formula	symmetry	case	theory	remark	result	expt.
InLuO3	Ibca, orthorhombic	-	a search for surface states (r²SCAN)	-	calculated energy range of the band gap covered by surface states 0.32 eV; calculated energy by which filled surface states extend into the bandgap 0.32 eV; calculated in-gap extent of unoccupied surface states below the bulk CBM 0.00 eV	-
Cu2Se2SnTe2Zn(001) surface	C2, monoclinic	-	r²SCAN+rVV10	-	surface energy γ 0.54 J m-2	-
In2MgS4	Fd-3m, cubic	-	r²SCAN+rVV10	-	bulk modulus B_0 75 GPa	-
CdZn3S4	P-43m	-	the study of doping limits (r²SCAN, against HSE06's band edges)	-	CBM energy minus n-type Fermi-level pinning energy -0.07 eV; VBM-referenced Fermi energy at the hole-doping limit -0.15 eV; larger of the n-type and p-type doping limits -0.07 eV	-
Ce2Co15Ga2	R-3m	(10-10) surface	DFT-r2SCAN	perhaps lowered by a distortion	surface energy γ 1.96 J m-2	-
FeIrO6Sr	P312, trigonal	-	DFT-HSE06	-	atomic volume 13.1 Å3/atom	-
Ti2VNi12Al	P-6m2	-	DFT-r2SCAN	-	atomic volume 11.1 Å3/atom	-
Sc3Al5O12	Ia-3d	-	the study of doping limits (r²SCAN, against HSE06's band edges)	-	CBM energy minus n-type Fermi-level pinning energy -0.12 eV; VBM-referenced Fermi energy at the hole-doping limit 1.24 eV	-
NbO2	P21/c	-	DFT-HSE06	-	calculated minimum vertical gap between the valence and conduction bands 1.67 eV; calculated band gap including spin-orbit coupling 1.22 eV; D_calc 5.95 g/cm3; E_hull (compound itself excluded from the hull) -11 meV atom⁻¹	NbO2 (I41/a): band gap = 0.88 eV, density = 5.9 g/cm³ (single crystal, 293 K)
K2NiF4-type F4MgRb2	-	-	DFT-HSE06	-	calculated band gap 8.60 eV	-
ordered Mg0.875Hg0.0625Cd0.0625O	P4/mmm, tetragonal	-	DFT-HSE06	-	calculated band gap including spin-orbit coupling 2.82 eV; D_calc 4.73 g/cm3; E_hull (compound itself excluded from the hull) 95 meV atom⁻¹	-
BGeTa4(100) surface	P4/mcc, tetragonal	-	DFT-r2SCAN	-	workfunction 4.51 eV	-
Al3Th(10-11) surface	P63/mmc, hexagonal	-	DFT-PBEsol	-	workfunction 3.99 eV	-
O11SrTi5	P21/c, monoclinic	-	DFT-r2SCAN	-	self-trapped hole level depth 1.82 eV; self-trapping energy of the hole polaron 0.657 eV	-
Nb2Ti(041) surface	Cmcm, orthorhombic	-	DFT-PBEsol	-	workfunction 3.64 eV	-
L12 Pd3Sn(111) surface	Pm-3m, cubic	-	the study of adsorption in HSE06 (starting from r²SCAN's structures)	-	H adsorption energy (HSE06) -0.69 eV; energy of adsorption of CO from the Heyd–Scuseria–Ernzerhof (HSE06) functional -1.677 eV; HSE06 adsorption energy difference E_ads(H) − E_ads(CO) 0.98 eV	-